Calculated properties

With r²SCAN+rVV10, we obtain for amorphous Sn20.8Ga7.9Al7.2O64.2 (remark: a learned potential made the glass) a density of 5.814 g cm⁻³, a Young's modulus E of 135 GPa, an average cation CN of 5.43, an average bond length of 1.992 angstrom and a formation energy per atom of -2.05 eV per atom.

With r²SCAN+rVV10, we obtain for amorphous La30.5Sr11.9O57.6 (remark: a learned potential made the glass) a density of 5.685 g cm⁻³, a Young's modulus E of 67.7 GPa, an average cation CN of 5.90, an average bond length of 2.460 angstrom and a formation energy per atom of -3.45 eV per atom.

Calculations on amorphous Al26.3Hf15.4O34.4N23.9 with r²SCAN+rVV10 (remark: a learned potential made the glass) yield a density of 6.121 g cm⁻³, a Young's modulus E of 173 GPa, an average cation CN of 4.90, an average bond length of 1.975 angstrom and a formation energy per atom of -2.56 eV per atom.

Calculations on amorphous Hf67Ti23Al10 oxide with r²SCAN+rVV10 (remark: a learned potential made the glass) yield a density of 7.910 g cm⁻³, a Young's modulus E of 157 GPa, an average cation CN of 6.23, an average bond length of 2.061 angstrom and a formation energy per atom of -3.59 eV per atom.

With r²SCAN+rVV10, we obtain for amorphous Hf66Zr20Lu14 oxide (remark: a learned potential made the glass) a density of 8.685 g cm⁻³, a Young's modulus E of 143 GPa, an average cation CN of 6.48, an average bond length of 2.132 angstrom and a formation energy per atom of -3.73 eV per atom.

Calculations on amorphous Hf63Si37 oxide with r²SCAN+rVV10 (remark: a learned potential made the glass) yield a density of 6.676 g cm⁻³, a Young's modulus E of 110 GPa, an average cation CN of 5.40, an average bond length of 1.971 angstrom and a formation energy per atom of -3.40 eV per atom.

Calculations on amorphous Zr13.1Al9.5La9.5Ti4.4O63.5 with r²SCAN+rVV10 (remark: a learned potential made the glass) yield a density of 5.037 g cm⁻³, a Young's modulus E of 107 GPa, an average cation CN of 6.02, an average bond length of 2.174 angstrom and a formation energy per atom of -3.55 eV per atom.

With r²SCAN+rVV10, we obtain for amorphous Ti57Zr23Pb20 oxide (remark: a learned potential made the glass) a density of 5.374 g cm⁻³, a Young's modulus E of 92.9 GPa, an average cation CN of 5.87, an average bond length of 2.121 angstrom and a formation energy per atom of -3.11 eV per atom.

Calculations on amorphous Ti70W16Ni14 with r²SCAN (remark: a learned potential made the glass) yield a density of 7.394 g cm⁻³, a mean coordination of 12.5, an average bond length of 2.839 angstrom and a formation energy per atom of 0.0206 eV per atom.

With r²SCAN+rVV10, we obtain for amorphous Zr20.1La15.8O64 (remark: a learned potential made the glass) a density of 5.910 g cm⁻³, a Young's modulus E of 105 GPa, an average cation CN of 6.72, an average bond length of 2.303 angstrom and a formation energy per atom of -3.74 eV per atom.

Calculations on amorphous As32Ge25Te28Se15 with r²SCAN+rVV10 (remark: a learned potential made the glass) yield a density of 5.037 g cm⁻³, a Young's modulus E of 25.4 GPa, a mean coordination of 2.83, an average bond length of 2.541 angstrom and a formation energy per atom of 0.0241 eV per atom.

Calculations on amorphous As2Te3 with r²SCAN+rVV10 (remark: a learned potential made the glass) yield a density of 5.371 g cm⁻³, a Young's modulus E of 19.1 GPa, a mean coordination of 2.47 and a formation energy per atom of 0.116 eV per atom.

Calculations on amorphous Si18.2Al15.7Ca8.5O36.3N21.3 with r²SCAN+rVV10 (remark: a learned potential made the glass) yield a density of 2.900 g cm⁻³, a Young's modulus E of 132 GPa, an average cation CN of 4.54, an average bond length of 1.947 angstrom and a formation energy per atom of -2.42 eV per atom.

With r²SCAN+rVV10, we obtain for amorphous Si23Al9.7Li4.5O62.8 (remark: a learned potential made the glass) a density of 2.421 g cm⁻³, a Young's modulus E of 74.8 GPa, an average cation CN of 4.05, an average bond length of 1.707 angstrom and a formation energy per atom of -2.97 eV per atom.

Calculations on amorphous Hf27.7La9.1Al2.8O34.4N26 with r²SCAN+rVV10 (remark: a learned potential made the glass) yield a density of 8.552 g cm⁻³, a Young's modulus E of 132 GPa, an average cation CN of 5.77, an average bond length of 2.215 angstrom and a formation energy per atom of -2.79 eV per atom.

With r²SCAN+rVV10, we obtain for amorphous Al58Hf27Si15 oxynitride with 50% N (remark: a learned potential made the glass) a density of 5.280 g cm⁻³, a Young's modulus E of 174 GPa, an average cation CN of 4.67, an average bond length of 1.927 angstrom and a formation energy per atom of -2.29 eV per atom.